First-principles data

As measured, SbSeI (Pnma) has a formation enthalpy of -22.3 kcal/mol, or -0.322 eV/atom (vapour pressure measurement). According to MS1, antimony selenide iodide [P6₃mc, #186] (remark: doubtful: it includes the strain energy of another functional's geometry) has an energy of formation of -0.3 eV per atom. According to r²SCAN+rVV10, CaCrBr₆ [R3̄, #148] has an energy of formation of -1.5 eV per atom. According to PBEsol, AgAu₂AsTe₄ [I4̄2m, #121] has an energy of formation of 0.1 eV per atom. According to PBEsol, Nb3SbO8F4 [Pmm2] has an energy of formation of -2.6 eV per atom. According to r²SCAN-L, ZrAgF₆ [Fm3̄m, #225] has an energy of formation of -2.8 eV per atom. At the PET-OMAD-S (machine-learned potential) level, BeHgZn3Te5 [Imm2] shows an energy of formation of -0.3 eV per atom. According to LDA, Ca4HgSn2 [R-3m] has an energy of formation of -0.7 eV per atom. According to N12, Hf₃VNi₄ [P4/mmm, #123] has an energy of formation of -0.3 eV per atom. At the PET-MAD-S 1.6 (machine-learned potential) level, Cd₂LaRh [Cmcm, #63] shows an energy of formation of -0.6 eV per atom. At the vdW-DF-cx level, ScIn₃S₆ [R3̄, #148] (remark: doubtful: it includes the strain energy of another functional's geometry) shows an energy of formation of -1.1 eV per atom. At the r²SCAN+rVV10 level, TaCoSi [P4̄2m, #111] shows an energy of formation of -0.3 eV per atom. According to r2SCAN, LiGaSnSe₄ [I4̄, #82] has an energy of formation of -0.8 eV per atom. According to r2SCAN, Sr₃RuFe₂S₉ [P3̄m1, #164] (remark: doubtful) has an energy of formation of -1.0 eV per atom. At the HSE06 level, CeNi₂In [Fm3̄m, #225] (remark: doubtful: it includes the strain energy of another functional's geometry) shows an energy of formation of -0.4 eV per atom. According to PBEsol, W₅Sb₄ [I4/m, #87] has an energy of formation of 0.3 eV per atom. According to PBEsol+D3(BJ), CaLaAl₄ [F4̄3m, #216] (remark: doubtful: it includes the strain energy of another functional's geometry) has an energy of formation of -0.4 eV per atom. At the PBEsol level, BaLa₅O₈ [I4̄, #82] shows an energy of formation of -3.1 eV per atom. According to LDA, Ge₆Si₃C [R3m, #160] (remark: doubtful: it includes the strain energy of another functional's geometry) has an energy of formation of 0.3 eV per atom. According to PBEsol, Co₇AgCuSn₃ [Imm2, #44] has an energy of formation of 0.1 eV per atom. According to MACE-MPA-0 (machine-learned potential), CsRbHg4As2 [Pmm2] has an energy of formation of -0.1 eV per atom. According to optPBE-vdW, CrPt₆Bi [P4/mmm, #123] (remark: doubtful: it includes the strain energy of another functional's geometry) has an energy of formation of -0.1 eV per atom. According to PBEsol, WAu₇ [I4/mmm, #139] has an energy of formation of 0.2 eV per atom. According to SOGGA, Co₄PtSi₅ [P4/m, #83] (remark: doubtful: it includes the strain energy of another functional's geometry) has an energy of formation of -0.6 eV per atom. At the HSE06 level, InGa₄N₂As₃ [R3m, #160] (remark: doubtful: it includes the strain energy of another functional's geometry) shows an energy of formation of -0.1 eV per atom.